Computed values

HSE06 on r2SCAN geometries run on a-InGaZnO4 (cooling rate 3 K/ps), O atom (bonded to 1 In, 1 Ga and 2 Zn; 3.51 Å from the defect) at an O vacancy (charge 0; the missing O was bonded to 2 Ga and 2 Zn; nearest metals Ga at 1.5 Å, Zn at 1.8 Å, Zn at 1.9 Å, Ga at 2.4 Å and Zn at 3.5 Å) (remark: such values missed their lab check; a learned potential made the glass) finished: oxygen-17 quadrupolar coupling C_Q = 2.79 MHz